Computed values

| crystal | system | method | remark | E_vac at the face with positive polarisation charge referenced to E_vac at the face with negative polarisation charge [eV] |
|---|---|---|---|---|
| unsupported 6-cation-layer (001) slab cleaved from ferroelectric o-HfO2 (Pca21) | polar axis [001], 3 H2O added to each side of the 26 Å² surface cell, positive and negative refer to the as-cut polarization | r2SCAN+rVV10 | not checked against measurements; the film left that phase as it relaxed, and what it became depends on the search; some molecules are loosely bound and turn easily; sensitive to the arrangement of H | 0.88 |
| a free-standing (001) film of 3 cation layers cut from polar orthorhombic (Pca21) ZrO2 | polar axis c, bare | LDA on r2SCAN+rVV10 geometries | not checked against measurements; it may have no barrier to the lower form; only metastable | -2.06 |